{"compound": "AlLiGe6", "space_group": "P-1, #2", "system": "temperature: 900, bands: hse06, carriers: holes, doping: 19", "method": "AMSET without the carriers' screening of phonons (r2SCAN's bands fitted to HSE06's, with spin-orbit coupling)", "relative contribution of polar optical phonons to hole scattering in the pure crystal at 900 K [%]": 64, "1/τ_POP (holes, pure crystal, 900 K) [per ps]": 6.1, "σ (p = 10¹⁹ cm⁻³, 900 K, AMSET) [S/cm]": 536, "S (AMSET, p = 10¹⁹ cm⁻³, T = 900 K) [uV/K]": 359}
{"compound": "Sn4AlGaRb2", "space_group": "P21, #4", "system": "temperature: 900, bands: hse06, carriers: holes, doping: 19", "method": "AMSET without the carriers' screening of phonons (r2SCAN's bands fitted to HSE06's, with spin-orbit coupling)", "relative contribution of polar optical phonons to hole scattering in the pure crystal at 900 K [%]": 69, "1/τ_POP (holes, pure crystal, 900 K) [per ps]": 39.0, "S (AMSET, p = 10¹⁹ cm⁻³, T = 900 K) [uV/K]": 453}
{"compound": "Sb2TeS2", "space_group": "R3m, #160", "system": "temperature: 900, bands: hse06, carriers: holes, doping: 19", "method": "AMSET without the carriers' screening of phonons (r2SCAN's bands fitted to HSE06's, with spin-orbit coupling)", "relative contribution of polar optical phonons to hole scattering in the pure crystal at 900 K [%]": 84, "1/τ_POP (holes, pure crystal, 900 K) [per ps]": 215.3, "S (AMSET, p = 10¹⁹ cm⁻³, T = 900 K) [uV/K]": 476}
{"compound": "stannite-type ZnCu2GeS4", "method": "AMSET without the carriers' screening of phonons (r2SCAN's bands fitted to HSE06's, with spin-orbit coupling)", "relative contribution of polar optical phonons to hole scattering in the pure crystal at 900 K [%]": 96, "ratio of the maximum p-type power factor along the best axis to the worst-axis power factor at the same carrier concentration (AMSET, 900 K)": 1.4, "p-type PF_max (AMSET, best axis, 900 K) [μW/(cm K²)]": 30.1, "σ (p = 10¹⁹ cm⁻³, 900 K, AMSET) [S/cm]": 14, "μ_h (p = 10¹⁹ cm⁻³, 900 K, AMSET) [cm²/(V s)]": 9}
{"compound": "moissanite-6H (SiC)", "method": "AMSET without the carriers' screening of phonons (r2SCAN's bands fitted to HSE06's, with spin-orbit coupling)", "relative contribution of polar optical phonons to hole scattering in the pure crystal at 900 K [%]": 86, "ratio of the maximum p-type power factor along the best axis to the worst-axis power factor at the same carrier concentration (AMSET, 900 K)": 2.5, "p-type PF_max (AMSET, best axis, 900 K) [μW/(cm K²)]": 30.2, "σ (p = 10¹⁹ cm⁻³, 900 K, AMSET) [S/cm]": 18, "μ_h (p = 10¹⁹ cm⁻³, 900 K, AMSET) [cm²/(V s)]": 11}
{"compound": "SnGeSeS", "space_group": "Pmc21, #26", "system": "temperature: 900, bands: hse06, carriers: holes, doping: 19", "method": "AMSET without the carriers' screening of phonons (r2SCAN's bands fitted to HSE06's, with spin-orbit coupling)", "relative contribution of polar optical phonons to hole scattering in the pure crystal at 900 K [%]": 85, "1/τ_POP (holes, pure crystal, 900 K) [per ps]": 264.6, "σ (p = 10¹⁹ cm⁻³, 900 K, AMSET) [S/cm]": 9, "S (AMSET, p = 10¹⁹ cm⁻³, T = 900 K) [uV/K]": 518}
{"compound": "ordered Sn0.5Ge0.5Te", "space_group": "R3m, #160", "system": "temperature: 900, bands: hse06, carriers: holes, doping: 19", "method": "AMSET without the carriers' screening of phonons (r2SCAN's bands fitted to HSE06's, with spin-orbit coupling)", "relative contribution of polar optical phonons to hole scattering in the pure crystal at 900 K [%]": 66, "1/τ_POP (holes, pure crystal, 900 K) [per ps]": 79.0, "σ (p = 10¹⁹ cm⁻³, 900 K, AMSET) [S/cm]": 98, "S (AMSET, p = 10¹⁹ cm⁻³, T = 900 K) [uV/K]": 282}
{"compound": "YGeSbTe4", "space_group": "Cm, #8", "method": "AMSET without the carriers' screening of phonons (r2SCAN's bands fitted to HSE06's, with spin-orbit coupling)", "relative contribution of polar optical phonons to hole scattering in the pure crystal at 900 K [%]": 92, "ratio of the maximum p-type power factor along the best axis to the worst-axis power factor at the same carrier concentration (AMSET, 900 K)": 13.9, "p-type PF_max (AMSET, best axis, 900 K) [μW/(cm K²)]": 14.6, "σ (p = 10¹⁹ cm⁻³, 900 K, AMSET) [S/cm]": 15, "μ_h (p = 10¹⁹ cm⁻³, 900 K, AMSET) [cm²/(V s)]": 9}
{"compound": "GaInAg2Te2Se2", "space_group": "Pc, #7", "method": "AMSET without the carriers' screening of phonons (r2SCAN's bands fitted to HSE06's, with spin-orbit coupling)", "relative contribution of polar optical phonons to hole scattering in the pure crystal at 900 K [%]": 93, "ratio of the maximum p-type power factor along the best axis to the worst-axis power factor at the same carrier concentration (AMSET, 900 K)": 1.7, "p-type PF_max (AMSET, best axis, 900 K) [μW/(cm K²)]": 11.6, "σ (p = 10¹⁹ cm⁻³, 900 K, AMSET) [S/cm]": 14, "μ_h (p = 10¹⁹ cm⁻³, 900 K, AMSET) [cm²/(V s)]": 9}
{"compound": "Bi2SeS2", "space_group": "Pnma, #62", "method": "AMSET without the carriers' screening of phonons (r2SCAN's bands fitted to HSE06's, with spin-orbit coupling)", "relative contribution of polar optical phonons to hole scattering in the pure crystal at 900 K [%]": 94, "ratio of the maximum p-type power factor along the best axis to the worst-axis power factor at the same carrier concentration (AMSET, 900 K)": 3.9, "p-type PF_max (AMSET, best axis, 900 K) [μW/(cm K²)]": 7.4, "σ (p = 10¹⁹ cm⁻³, 900 K, AMSET) [S/cm]": 2, "μ_h (p = 10¹⁹ cm⁻³, 900 K, AMSET) [cm²/(V s)]": 1}
{"compound": "Cu3TlS2", "space_group": "Pbcn, #60", "method": "AMSET without the carriers' screening of phonons (r2SCAN's bands fitted to HSE06's, with spin-orbit coupling)", "relative contribution of polar optical phonons to hole scattering in the pure crystal at 900 K [%]": 95, "ratio of the maximum p-type power factor along the best axis to the worst-axis power factor at the same carrier concentration (AMSET, 900 K)": 12.0, "p-type PF_max (AMSET, best axis, 900 K) [μW/(cm K²)]": 20.5, "σ (p = 10¹⁹ cm⁻³, 900 K, AMSET) [S/cm]": 8, "μ_h (p = 10¹⁹ cm⁻³, 900 K, AMSET) [cm²/(V s)]": 5}
{"compound": "Ru2ZrSi", "space_group": "Fm-3m", "system": "temperature: 900, carriers: holes, doping: 19", "method": "r²SCAN", "relative contribution of polar optical phonons to hole scattering in the pure crystal at 900 K [%]": 86, "1/τ_POP (holes, pure crystal, 900 K) [per ps]": 51.7, "deformation potential constant for holes [eV]": 2.7, "high-frequency dielectric constant used as input to AMSET": 27.5, "AMSET input static dielectric constant ε_0": 57.1, "polar phonon effective energy ħω_eff [meV]": 39}